Al1 Au2 Mg1 (space group P63/mmc) by DFT-PBE => lattice constant a 4.412 Å, lattice constant c 8.714 Å, density 10.06 g/cm³, mean distance to the nearest neighbour 2.723 Å, shortest distance from Au to its first shell of neighbours 2.658 Å, longest distance from Au to its first shell of neighbours 2.966 Å
Ag1 As2 Ba1 Rh1 (space group I-4m2), under biaxial strain of +1.5% in the (001) plane by SevenNet-l3i5 (machine-learned potential) => energy relative to the unstrained cell 1.322 meV/atom, mean in-plane stress, positive in tension 0.623 GPa